{"compound": "Nb6VPd", "space_group": "I4/mmm", "method": "HSE06 hybrid DFT", "density of states within about 0.2 eV of the Fermi level [states/eV per atom]": 0.690}